First-principles data

amorphous SiO2 with a surface fluorine density of 4.1 nm⁻², Cl atom (bonded to Al) of intact adsorbed AlMe2Cl, surface coverage 0.69 nm⁻² by r2SCAN+rVV10 (remark: one small patch, and a learned potential made the glass; the surface is metastable, as it has a lower form; at best metastable, as a reacted form is lower) → length of the Cl–Al bond 2.15 Å, height above the topmost non-hydrogen atom of the adsorbate-free surface -0.4 Å